DFT results

crystal, system, functional, remark, segregation energy from its most stable site in bulk Rh (negative if bound) (most stable site) [eV]
Mo at the grain boundary of a Σ7 (321)[-111] symmetric tilt bicrystal of fcc Rh, 1.23 solute atoms per nm², GGA-PBEsol, the same calculation in r2SCAN missed its lab check; the solute's site lies off the boundary plane, -0.02